Compound	Symmetry	Case	Theory	Result	measured
Zn<sub>4</sub>MgS<sub>4</sub>Te	P1	-	HSE	calculated band gap 3.14 eV	-
SnCd<sub>3</sub>Te<sub>4</sub>	R-3m	-	BEEF-vdW	density of electronic states g(E) within roughly 0.2 eV on either side of the Fermi level 0.174 states/eV per atom	-
Al<sub>2</sub>LaYO<sub>6</sub>	R-3	-	mBEEF	formation energy per atom -3.47 eV per atom	-
ZnSnP<sub>2</sub> (zinc tin phosphide)	P-4m2	pressure: 8 GPa	DD-RSH-CAM	calculated minimum direct energy gap 1.661 eV	ZnSnP2 (I-42d) at ambient pressure: band gap = 1.66 eV